Computed values

A C atom (in a molecule with no bond to the surface; bonded to 2 H, O and C) of intact adsorbed BuOH on hydroxylated α-Al2O3(0001), with 15.3 bridging OH per nm² (coverage 0.73 per nm²) was studied in PBEsol ΔSCF on r²SCAN+rVV10 geometries (remark: not checked against measurements), where its core-level C 1s binding-energy shift (relative to C bonded to 2 H, O and C in gaseous BuOH) equals -1.09 eV.
A C atom (in C6H18HfN3; bonded to 3 H and N; one of 6 alike) of the adsorbed product of the step N-H* + Hf(NMe2)4 → N-Hf(NMe2)3* + HNMe2 on β-Si3N4(10-10) surface with 4.5 NH2 and 4.5 NH groups per nm² (adsorbate coverage of 0.76 per nm²) was studied in r²SCAN ΔSCF on r²SCAN+rVV10 geometries (remark: not checked against measurements; the product may have lower forms), where its core-level shift of C 1s, referenced to C bonded to 3 H and N in isolated Hf(NMe2)4, mean of 8 such atoms equals -1.46 eV, its initial-state effect on the C 1s CLBE shift, referenced to C bonded to 3 H and N in Hf(NMe2)4 vapor, mean over 8 such atoms equals -0.46 eV and its screening (final-state) component of the C 1s XPS shift relative to the 8-atom average for C bonded to 3 H and N in free Hf[N(CH3)2]4 molecules equals -1.00 eV.
A C atom (in C2H5Zn; bonded to 2 H, C and Zn) of the adsorbed product of the step O-H* + ZnEt2 → O-ZnEt* + C2H6 on GaN(0001) with H2O adsorbed on a quarter of the first-layer Ga atoms and OH on all the others (adsorbate coverage of 0.95 per nm²) was studied in r²SCAN ΔSCF on r²SCAN+rVV10 geometries (remark: not checked against measurements; the slab has an unscreened polarization field; the surface is metastable, as it has a lower form; the product may have lower forms), where its ΔBE(C 1s) relative to C bonded to 2 H, C and Zn in gaseous ZnEt2 equals -1.47 eV, its initial-state C 1s shift relative to C bonded to 2 H, C and Zn in diethylzinc vapour equals -0.49 eV and its final-state (screening) part of the C 1s shift (relative to C bonded to 2 H, C and Zn in gaseous ZnEt2) equals -0.98 eV.
Within r²SCAN ΔSCF on r²SCAN+rVV10 geometries, a C atom (bonded to 3 H and Pt; one of 3 alike) of intact adsorbed Pt(MeCp)Me3 on hydroxylated (-111) face of monoclinic-phase ZrO2 bearing 4.5 bridging OH groups per square nanometer (adsorbate coverage of 0.75 per nm²) (remark: not checked against measurements) is found to have a core-level C 1s binding-energy shift (relative to C bonded to 3 H and Pt in gaseous Pt(MeCp)Me3) of -0.57 eV, an initial-state part of the C 1s shift (relative to C bonded to 3 H and Pt in gaseous Pt(MeCp)Me3) of 0.26 eV and a final-state (screening) part of the C 1s shift (relative to C bonded to 3 H and Pt in gaseous Pt(MeCp)Me3) of -0.83 eV.
Within PBEsol ΔSCF on HSE06 geometries, a C atom (bonded to 3 Si at 1.80 to 1.82 Å; 1.9 Å from the defect's centre; 3.4 Å into the 4H-SiC from the interface at the C face (000-1) of 4H-SiC) at interstitial H (charge -1; 2.1 Å into the 4H-SiC from the interface at the C face (000-1) of 4H-SiC) in a stack of nitrided 4H-SiC/SiO2 stack with (0001) and (000-1) interfaces (remark: atoms' shifts narrowly missed their lab check; one small model of the interface) is found to have a ΔBE(C 1s) vs. the interior average of defect-free 4H-SiC of -1.66 eV, a C 1s ΔBE (initial-state part, ref. mean BE inside 4H-SiC without the defect) of -1.48 eV and a C 1s CLS, final-state part (ref. mean line inside defect-free 4H-SiC) of -0.18 eV.
A substitutional carbon impurity neighboring a substitutional gallium impurity in alpha-Ge (at the measured lattice, charge -1, atom: C with 3 Ge at 2.07 to 2.08 Å and 1 Ga at 2.09 Å, part of the defect) was studied in PBEsol ΔSCF on r²SCAN geometries (remark: such values missed their lab check; one k-point can split like atoms by about 0.3 eV; less sure, as charge may have moved towards the hole), where its C 1s XPS chemical shift vs. C on the Ge site (q = 0) equals -0.50 eV.
Within HSE06 ΔSCF on r²SCAN+rVV10 geometries, a C atom (bonded to 3 H and N; C-N 1.52 Å) of intact adsorbed SiMe3(NMe2) on AlN(0001) with 3/4 ML of F (1 ML = one per top-layer Al atom) (adsorbate coverage of 1.00 per nm²) (remark: not checked against measurements; the slab has an unscreened polarization field; a bond of the surface opens) is found to have a XPS chemical shift of C 1s with respect to C bonded to 3 H and one N in gaseous (dimethylamino)trimethylsilane of -0.22 eV.
Within r²SCAN ΔSCF on r²SCAN+rVV10 geometries, a C atom (bonded to 3 H and Si; one of 3 alike) of intact adsorbed SiMe3(OH) on Ir(111), with a quarter layer of O in fcc hollows (2×2) (coverage 0.98 per nm²) (remark: not checked against measurements) is found to have a core-level C 1s binding-energy shift (relative to C bonded to 3 H and Si in gaseous SiMe3(OH), after adding the adsorbate-free surface's work function) of -0.47 eV, an initial-state part of the C 1s shift (relative to C bonded to 3 H and Si in gaseous SiMe3(OH), after adding the adsorbate-free surface's work function) of 1.16 eV and a final-state (screening) part of the C 1s shift (relative to C bonded to 3 H and Si in gaseous SiMe3(OH), after adding the adsorbate-free surface's work function) of -1.63 eV.
Within HSE06 ΔSCF on r²SCAN+rVV10 geometries, a C atom (in C9H24HfN3; bonded to 2 H, N and C; one of 3 alike) of the adsorbed product of the step O-H* + Hf(NEtMe)4 → O-Hf(NEtMe)3* + HNEtMe on hydroxylated ZnO(10-10) surface of wurtzite with 3.0 terminal OH, 3.0 bridging OH and 3.0 H2O molecules per nm² (adsorbate coverage of 0.75 per nm²) (remark: not checked against measurements; the product may have lower forms) is found to have a C 1s binding energy shift relative to C bonded to 2 H, N and C in gas-phase Hf(NEtMe)4 of -0.70 eV.
A C atom (bonded to H and 2 C; one of 2 alike) of intact adsorbed MgCp2 on clean W(110) surface (adsorbate coverage of 0.88 per nm²) was studied in r²SCAN ΔSCF on r²SCAN+rVV10 geometries (remark: not checked against measurements; partly dissociated, with a bond stretched by over 18%), where its core-level C 1s binding-energy shift (relative to C bonded to H, 2 C and Mg in gaseous MgCp2, after adding the adsorbate-free surface's work function) equals -0.74 eV, its initial-state part of the C 1s shift (relative to C bonded to H, 2 C and Mg in gaseous MgCp2, after adding the adsorbate-free surface's work function) equals 1.93 eV and its final-state (screening) part of the C 1s shift (relative to C bonded to H, 2 C and Mg in gaseous MgCp2, after adding the adsorbate-free surface's work function) equals -2.67 eV.
Within HSE06 ΔSCF on r²SCAN+rVV10 geometries, a C atom (in C2H6Al; bonded to 3 H and Al; one of 2 alike) of the adsorbed product of the step O-H* + AlMe3 → O-AlMe2* + CH4 on Si0.5Ge0.5(100) with every Si–Ge dimer saturated by OH (on Si) and H (on Ge), adjacent dimers in a row oppositely oriented (adsorbate coverage of 0.82 per nm²) (remark: not checked against measurements; one random arrangement of the alloy; the product may have lower forms) is found to have a C 1s XPS chemical shift vs. gas-phase Al(CH3)3 (its C bonded to 3 H and Al) of -0.83 eV.
Within RPBE ΔSCF on r²SCAN+rVV10 geometries, a C atom (bonded to 3 H and C; one of 2 alike) of intact adsorbed iPrOH on bare Mo(110) (coverage 0.89 per nm²) (remark: not checked against measurements; the hole is probably overscreened in this small cell) is found to have a core-level C 1s binding-energy shift (relative to C bonded to 3 H and C in gaseous iPrOH, a mean over 2 such atoms, after adding the adsorbate-free surface's work function) of -0.61 eV.
A C atom (bonded to 3 H and Si; one of 2 alike) of intact adsorbed SiMe2(NMe2)2 on F-covered α-cristobalite SiO2(101) (F coverage = 4.9 nm⁻²) (adsorbate coverage of 0.61 per nm²) was studied in r²SCAN ΔSCF on r²SCAN+rVV10 geometries (remark: not checked against measurements), where its C 1s binding energy shift relative to C bonded to 3 H and one Si in gas-phase SiMe2(NMe2)2 equals 0.98 eV, its C 1s core-electron binding-energy shift excluding final-state effects, relative to C coordinated by 3 H and Si in gas-phase SiMe₂(NMe₂)₂ equals 1.48 eV and its core-hole screening component of the C 1s XPS chemical shift (relative to C with 3 H and one Si as bonded neighbors in SiMe2(NMe2)2 vapor) equals -0.50 eV.
Within RPBE ΔSCF on r²SCAN+rVV10 geometries, a C atom (bonded to 3 H and C; one of 3 alike) of intact adsorbed GaEt3 on bare cubic TaN(100), distorted (coverage 0.65 per nm²) (remark: not checked against measurements; the thin slab distorts; the surface is metastable, as it has a lower form; the slab is probably too thin, so it may be 0.4 eV off) is found to have a C 1s core-level shift vs. C bonded to 3 H and C in gaseous TEGa (adsorbate-free surface work function added) of -1.65 eV.
A C atom (in C3H9Pt; bonded to 3 H and Pt; C-Pt 2.20 Å) of reacted Pt(MeCp)Me3 (split into C3H9Pt (on Al) and C6H7 (on Al)) on clean Al(111) surface (adsorbate coverage of 0.91 per nm²) was studied in r²SCAN ΔSCF on r²SCAN+rVV10 geometries (remark: not checked against measurements; other products may be lower), where its C 1s binding energy plus the adsorbate-free surface's work function, minus the 1s binding energy of C bonded to 3 H and Pt in gas-phase Pt(MeCp)Me3 equals -1.37 eV, its initial-state part of the C 1s shift (relative to C bonded to 3 H and Pt in gaseous Pt(MeCp)Me3, after adding the adsorbate-free surface's work function) equals 0.88 eV and its final-state (screening) part of the C 1s shift (relative to C bonded to 3 H and Pt in gaseous Pt(MeCp)Me3, after adding the adsorbate-free surface's work function) equals -2.25 eV.
Within HSE06 ΔSCF on r²SCAN+rVV10 geometries, a C atom (in C6H17N2OZr; bonded to 3 H and C; one of 2 alike) of the adsorbed product of the step O-Zr(NEtMe)3* + H2O → O-Zr(NEtMe)2(OH)* + HNEtMe (earlier: Zr(NEtMe)4 binds at O-H and loses NEtMe as HNEtMe) on hydroxylated hexagonal La2O3(0001) (10.0 OH/nm²) (adsorbate coverage of 0.83 per nm²) (remark: not checked against measurements; one of several forms of this termination; the surface is metastable, as it has a lower form; the product may have lower forms; a little less sure, as it converged slowly) is found to have a C 1s BE shift relative to C bonded to 3 H and C in isolated gas-phase TEMAZ of -1.13 eV.